Formula  Space group  Theory  Density of states within about 0.2 eV of the Fermi level [states/eV per atom]  Shear modulus (Hill average) [GPa]  Young's modulus (Hill average) [GPa]  Elastic constant C11 [GPa]  Elastic constant C12 [GPa]  Elastic constant C44 [GPa]
WPd3  Pm-3n, cubic  r2SCAN meta-GGA  0.338  70.02  191.6  460.8  131.9  36.16